We ran optPBE-vdW on BeCu₂SiSe₄ (space group I-42m, tetragonal) and found that its calculated band gap is 0.47 eV. We ran r²SCAN on Li₃InAl₂Se₆ (space group I-4, tetragonal) and found that its calculated band gap is 2.90 eV. We ran LDA on Y₄Te₃Se₅ (space group Fmm2, orthorhombic) and found that its calculated band gap is 0.00 eV. When Cs2SI4 (space group I4/mmm) is calculated with HISS, the calculated band gap is 2.94 eV. We ran HSE06 on HfNiCuIn (space group F-43m, cubic) and found that its calculated band gap is 0.00 eV. When CuIn₄Sb₄S (space group R3m, rhombohedral) (cell parameters taken from CdIn₄Sb₄S) is calculated with AM05, the calculated band gap is 0.00 eV. When Ga₄AlAs₃N₂ (space group C2, monoclinic) (at 16 gigapascals) is calculated with HISS, the calculated band gap is 1.84 eV. When Ti₂MoCu (space group P4/mmm, tetragonal) is calculated with SCAN, the calculated band gap is 0.00 eV. When BaMgSe₂ (space group P4/mmm, tetragonal) is calculated with HSE06, the calculated band gap is 1.11 eV. When Mg₅STe₄ (space group I-4m2, tetragonal) is calculated with HSE06, the calculated band gap is 3.03 eV. When LiSr2CuO4 (space group P4/mmm) is calculated with optB88-vdW (remark: doubtful: the gap is so narrow that the bands may be crossed or inverted), the calculated band gap is 0.04 eV. We ran HSE06 on CaAl₂O₄ (space group P2₁/m, monoclinic) (under biaxial strain of +0.8% in the (001) plane) and found that its calculated band gap is 6.91 eV. We ran revPBE0 on KNaAl₂Po₃Te (space group C2, monoclinic) and found that its calculated band gap is 2.56 eV. We ran PBEsol on Pb₃PtS₇Te (space group R3m, rhombohedral) (remark: doubtful: the gap is so narrow that the bands may be crossed or inverted) and found that its calculated band gap is 0.12 eV. When α-quartz SiO₂ (under biaxial strain of -1% in the (0001) plane) is calculated with DD-PBE0, the calculated band gap is 10.37 eV. In experiments on unstrained SiO2 (quartz, P3121), the band gap is 9.0 eV (approximate). We ran rMGGAC on ZrV2B6 (space group P6/mmm) (on the lattice of NbV2B6) and found that its calculated band gap is 0.00 eV. When MgZn2WN4 (space group I-42m) is calculated with BLYP, the calculated band gap is 2.25 eV. We ran HSE03 on Mo6AlSi (space group Pm-3) and found that its calculated band gap is 0.00 eV. We ran MS2 on Ge₄SSeTe₂ (space group R3m, rhombohedral) (at 6 gigapascals) and found that its calculated band gap is 0.00 eV. We ran r2SCAN+rVV10 on Y₂Co₄SiGeAs₂ (space group Amm2, orthorhombic) and found that its calculated band gap is 0.00 eV. When Sc₂ZrIn (space group P4/mmm, tetragonal) (under biaxial strain of -1% in the (001) plane) is calculated with LDA, the calculated band gap is 0.00 eV. We ran OFR2 on Ge₂S₃Te (space group P3m1, trigonal) and found that its calculated band gap is 0.00 eV. We ran LAK on ScZrTi2As2 (space group I4mm) and found that its calculated band gap is 0.00 eV. When Mn₃HgTe₄ (space group P1, triclinic) (-1.5% [010] uniaxial strain) is calculated with HSE12s, the calculated band gap is 1.94 eV.